Simulation summary

According to r²SCAN+rVV10, a shorted FeCAP made of (001)-oriented Pca21 Hf0.5Zr0.5O2 and (100)-oriented, oxygen-terminated IrO2 electrodes (8 cation planes thick, ordered alloy, rutile IrO2 strained to fit the film, abrupt single-domain model, polarization counted from cubic fluorite, with 1 O removed for each outermost cation at its top interface, polarized away from the top interface, at the interface that the polarization points toward) (remark: not checked against measurements; an electrode reconstructed; the film reconstructed here) has a N_contacts/A for Zr(film)–Ir(electrode) of 7.6 per nm², a smallest interatomic separation between film-side Zr and electrode-side Ir of 2.91 Å and a mean interfacial bond length between film Zr and electrode Ir of 3.22 Å.